1. SrAg6Sn2 (P4/mmm): DFT-HSE06 calculated band gap 0.0 eV
2. Pb2HfO4 (I4/mmm), 12 GPa: M06-HF calculated band gap 9.0 eV
3. germanium carbide (P-4m2), at the lattice parameters of SiC: DFT-HSE06 calculated band gap 0.0 eV
4. BaSr4O5 (C2/m): DFT-HSE06 calculated band gap 4.4 eV
5. ZrCo2Zn (Fm-3m): DFT-r2SCAN calculated band gap 0.0 eV
6. WNb3S7Te (Pm), 4.5 GPa: SOGGA calculated band gap 0.0 eV
7. Sc2S2Te (Immm): GW (G₀W₀@r2SCAN) calculated band gap 2.1 eV
8. CoNi4Al5 (P3m1), -3.6% equibiaxial strain in (0001): DFT-PBEsol calculated band gap 0.0 eV
9. C38H22 (P2_1/c), 0.5 GPa: r2SCAN+D3(BJ) calculated band gap 1.4 eV
10. Ni9BiSb2O3 (P-3m1): BEEF-vdW calculated band gap 0.0 eV
11. Ba3SrCu2O6 (C2): DFT-HSE06 calculated band gap 0.5 eV
12. Ba2BiSb3S8 (Cm): r2SCAN50 calculated band gap 3.8 eV
13. fcc rhodium, uniaxial strain ε = +2% along [110]: DFT-HSE06 calculated band gap 0.0 eV; vs lab value: unstrained Rh (Fm-3m): band gap = 0 eV (a metal, no gap)
14. NaCa3Ta4N8 (R-3m), uniaxial strain ε = -0.75% along [11-20]: DFT-PBEsol calculated band gap 0.0 eV
15. Au2CuAgIn4Te8 (Amm2): DFT-HSE06 calculated band gap 0.4 eV
16. C10H20N6NiO8S2 (P-1), 1 GPa: HSE06+D3(BJ) (remark: doubtful: the cell isn't fully relaxed) calculated band gap 3.7 eV
17. Sr3AsClBr2 (P4/mmm), -0.5% equibiaxial strain in (001): DFT-HSE06 calculated band gap 2.3 eV
18. Sc2GaSb (Cmcm), -3.6% [001] uniaxial strain, lateral dimensions fixed: DFT-HSE06 calculated band gap 0.0 eV
19. Mg2CdI6 (C2/m), 8 GPa: DFT (LDA) calculated band gap 1.8 eV
20. Y3RhAgPdGa3 (P-6), uniaxial strain ε = -1.5% along [11-20]: DFT-HSE06 calculated band gap 0.0 eV
21. InAl3Sb3As (P3m1): DFT-r2SCAN (remark: doubtful: the gap is so narrow that the bands may be crossed or inverted) calculated band gap 0.1 eV
22. Mo3WO12 (Cm): DFT-r2SCAN calculated band gap 2.0 eV
23. BaSrLaTaO6 (Cm), uniaxial strain ε = +3% along [001]: TM calculated band gap 3.7 eV
24. K4NaLiB2P4 (Cm): DFT-r2SCAN calculated band gap 2.1 eV